DFT results

Compound, Symmetry, Theory, Density of states within about 0.2 eV of the Fermi level [states/eV per atom], Mean Fermi velocity [10⁵ m/s]
ZrAg2Ga, "Fm-3m, #225", SOGGA, 0.326, 7.144